DFT results

crystal & space group & theory & remark & energy of mixing from Ti3RuZn2 and Ti3RuCd2 in the P4/mmm structure [meV/atom] \\
\hline
Ti$_6$Ru$_2$Zn$_3$Cd & I4mm & AM05 & doubtful: it includes the strain energy of another functional's geometry & 15.78 \\